Crystal, Space group, System, Functional, Remark, Result
amorphous indium gallium zinc oxide with an atomic ratio of In:Ga:Zn = 2:1:1, -, "In atom (bonded to 6 O; to 5 O without the defect; 3.64 Å from the defect) at an O vacancy with one H 2.6 Å away (charge -1; as H on metal; the missing O was bonded to 1 In, 1 Ga and 2 Zn; the metals nearest to the vacant site are Ga at 1.6 Å, In at 1.7 Å, Zn at 2.2 Å, Zn at 2.3 Å and Zn at 3.6 Å)", r²SCAN, "such values missed their lab check, which had only other elements; a learned potential made the glass; metals trap two of the electrons, and in HSE06 such forms are almost never as stable as charge +1", ¹¹⁵In NMR quadrupolar coupling parameter C_Q 292 MHz; η (EFG) 0.67
TiRu, "Pm-3m, No. 221", "Fe diffusion by exchange with a vacancy, on Ti's site, paired with a vacancy of Ti", r²SCAN, not checked against measurements, "Eb(solute–vacancy), with Eb > 0 for attraction -0.14 eV"